Simulation summary

Mo in Im-3m, step along [1-10] on the (110) surface, unreconstructed, one layer high, from the vicinal (9 9 -2) surface with terraces 14.1 Å wide
functional: LDA on rescaled PBEsol geometries
remark: such dipoles came out smaller than the few measured ones
dipole moment per step-edge period μ_step (positive for a work function decrease): 0.339 D